Calculations on the oxygen-transfer redox reaction PtCl2(CO)2(g) + N2O(g) → PtOCl2(CO)2(g) + N2(g) with ωB97X-D3(BJ) yield a Hirshfeld charge of Pt in the first reactant of 0.33 e, a length of the reacting N–O bond in the second reactant of 1.18 Å, a N–O Mayer bond order in the second reactant (reacting bond) of 1.74 and a partial atomic charge (Hirshfeld) on the reacting nitrogen of the second reactant of 0.22 e.